First-principles data

Compound  Space group  System  Functional  Remark  Result
WO3  Pm-3m  +1.6% biaxial strain in the (110) plane  PET-OMat-S (machine-learned potential)  -  strain energy per atom 9.595 meV atom⁻¹; direction-averaged in-plane stress σip (positive for tension) 6.333 GPa
In2AlAs2Sb  Imm2  +2% uniaxial deformation along [001], cell otherwise fixed  PBE+D3  -  strain energy per atom 2.541 meV atom⁻¹; uniaxial tensile stress (negative in compression) 1.465 GPa
Mg4I5Br3  -  sheet, +4.5% biaxial strain in its plane  PET-OMAD-S (machine-learned potential)  -  strain energy per atom 20.27 meV atom⁻¹; average in-plane stress σ2D (+ tensile, − compressive) 1.407 N/m
Cd3Hg2S2Te3  Cm  -1.5% biaxial strain parallel to (001)  r2SCAN  doubtful: it includes the strain energy of another functional's geometry  strain energy per atom 8.417 meV atom⁻¹
Sb4Se3Te3  -  sheet, uniaxial strain of +0.75% parallel to the shortest primitive vector  PBE  -  strain energy per atom 0.315 meV atom⁻¹; in-plane uniaxial stress (+ tensile, − compressive) 0.457 N/m
Hf2Ge  I4/mcm  -1.5% biaxial strain parallel to (100)  PET-MAD-S 1.6 (machine-learned potential)  -  strain energy per atom 6.862 meV atom⁻¹; direction-averaged in-plane stress σip (positive for tension) -3.960 GPa
MgCd3Zn2O6  Cm  +1.6% biaxial strain parallel to (001)  SevenNet-l3i5 (machine-learned potential)  -  strain energy per atom 3.010 meV atom⁻¹; direction-averaged in-plane stress σip (positive for tension) 2.002 GPa
B2 AgZn  -  -1.5% biaxial strain parallel to (001)  r2SCAN  doubtful  strain energy per atom 2.004 meV atom⁻¹
Cd2ZnS2Se  P3m1  +2.25% biaxial strain in the (0001) plane  SevenNet-0 (machine-learned potential)  -  strain energy per atom 6.267 meV atom⁻¹; direction-averaged in-plane stress σip (positive for tension) 1.721 GPa
wurtzite AlN  P63mc  +1.5% biaxial strain in the (0001) plane  r2SCAN  -  strain energy per atom 6.892 meV atom⁻¹; direction-averaged in-plane stress σip (positive for tension) 6.896 GPa
NaI  Fm-3m  -3% uniaxial strain along [111]  MACE-MPA-0 (machine-learned potential)  -  strain energy per atom 1.681 meV atom⁻¹; uniaxial tensile stress (negative in compression) -0.498 GPa
Cd2SeTe  Cm  -2% biaxial strain parallel to (001)  PBEsol  -  strain energy per atom 6.634 meV atom⁻¹; direction-averaged in-plane stress σip (positive for tension) -1.605 GPa
Y2NiAlO6  R-3  (0001)-plane biaxial strain: +2%, cell clamped out of plane  SevenNet-0 (machine-learned potential)  -  strain energy per atom 9.124 meV atom⁻¹; direction-averaged in-plane stress σip (positive for tension) 6.693 GPa
MnVCS  P3m1  +2.4% biaxial strain parallel to (0001)  PBEsol  doubtful  strain energy per atom 12.16 meV atom⁻¹
ZrTi3N4  C2/m  +1% biaxial strain parallel to (010)  GFN1-xTB (tight binding)  -  strain energy per atom 2.690 meV atom⁻¹; direction-averaged in-plane stress σip (positive for tension) 4.311 GPa
Ti3VSi8  C222  (001)-plane biaxial strain: +2%, cell clamped out of plane  CHGNet 0.3.0 (machine-learned potential)  -  strain energy per atom 8.920 meV atom⁻¹; direction-averaged in-plane stress σip (positive for tension) 5.045 GPa
SnPtS2Se2  -  sheet, +2.4% biaxial strain in its plane  PET-OMAD-S (machine-learned potential)  -  strain energy per atom 11.59 meV atom⁻¹; average in-plane stress σ2D (+ tensile, − compressive) 1.922 N/m
HfZr3O8  P-4m2  +2.4% uniaxial strain parallel to [001]  PET-OMat-S (machine-learned potential)  -  strain energy per atom 4.674 meV atom⁻¹; uniaxial tensile stress (negative in compression) 5.199 GPa
Ga3Al2As4Sb  R3m  +2.4% biaxial strain parallel to (0001)  SevenNet-l3i5 (machine-learned potential)  -  strain energy per atom 10.01 meV atom⁻¹; direction-averaged in-plane stress σip (positive for tension) 2.593 GPa
InGa3SeS3  P3m1  +1.6% biaxial strain parallel to (0001)  PET-OMAD-S+D3(BJ) (machine-learned potential)  -  strain energy per atom 4.139 meV atom⁻¹; direction-averaged in-plane stress σip (positive for tension) 1.824 GPa
cubic CsCdCl3  Pm-3m  (001)-plane biaxial strain: +3%, cell clamped out of plane  LDA  -  strain energy per atom 12.35 meV atom⁻¹; direction-averaged in-plane stress σip (positive for tension) 2.571 GPa
BaSrZr2O6  P4/mmm  +3.6% shear deformation between [100] and [001]  MACE-MPA-0 (machine-learned potential)  -  strain energy per atom 4.444 meV atom⁻¹; shear stress τ 2.621 GPa
HfZrNb2O8  P-4m2  -1.5% biaxial strain parallel to (001)  PBE  -  strain energy per atom 9.300 meV atom⁻¹; direction-averaged in-plane stress σip (positive for tension) -8.737 GPa
ScNbSi  Fmmm  +1.5% shear strain between [001] and [010]  PET-OMAD-S (machine-learned potential)  -  strain energy per atom 0.769 meV atom⁻¹; shear stress τ 0.959 GPa
Cd3ZnSe4  Cm  +1% biaxial strain in the (010) plane  Stillinger-Weber (force field)  -  strain energy per atom 1.840 meV atom⁻¹; direction-averaged in-plane stress σip (positive for tension) 1.113 GPa
tetragonal perovskite SrRuO3  I4/mcm  +2% uniaxial strain parallel to [110]  CHGNet 0.3.0 (machine-learned potential)  -  strain energy per atom 2.193 meV atom⁻¹; uniaxial tensile stress (negative in compression) 2.771 GPa
beta-GaS  P63/mmc  +1.5% uniaxial strain along [1-100], other dimensions held  PBE+D3(BJ)  -  strain energy per atom 1.405 meV atom⁻¹; uniaxial tensile stress (negative in compression) 1.618 GPa
cubic K2PtBr6  Fm-3m  +2.4% shear strain between [110] and [001]  PET-OMat-S (machine-learned potential)  -  strain energy per atom -2.922 meV atom⁻¹; shear stress τ 0.074 GPa
Cd5ZnS6  P3m1  -1% biaxial strain parallel to (0001)  CHGNet 0.3.0 (machine-learned potential)  -  strain energy per atom 0.880 meV atom⁻¹; direction-averaged in-plane stress σip (positive for tension) -0.489 GPa
Cd5Zn5S2Te8  Cm  +2% biaxial strain in the (100) plane  Stillinger-Weber (force field)  -  strain energy per atom 6.889 meV atom⁻¹; direction-averaged in-plane stress σip (positive for tension) 1.867 GPa
Cr3Si  Fm-3m  +1% biaxial strain in the (110) plane  MACE-MPA-0 (machine-learned potential)  -  strain energy per atom 1.940 meV atom⁻¹; direction-averaged in-plane stress σip (positive for tension) 2.675 GPa
PtPd2NiSi4  Pm  +3% biaxial strain in the (001) plane, other dimensions held  PET-OMat-S (machine-learned potential)  -  strain energy per atom 25.28 meV atom⁻¹; direction-averaged in-plane stress σip (positive for tension) 8.819 GPa